Simulation summary

When an N atom (in AlCl2H5HfN3; bonded to H, Al and Hf; donating an H bond to N) of the adsorbed product of the step Hf-N-H* + AlCl3 → Hf-N-AlCl2* + HCl (earlier: HfCl4 binds at N-H and loses Cl as HCl, then NH3 replaces the grafted group's Cl with NH2, releasing HCl (three times)) on β-Si3N4(0001) surface with 6.0 NH2 and 6.0 NH groups per nm² (coverage 0.67 per nm²) is calculated with PBEsol ΔSCF on r²SCAN+rVV10 geometries (remark: not checked against measurements; the product may have lower forms), the N 1s binding energy shift relative to N bonded to 3 H in gas-phase NH3 is -5.71 eV.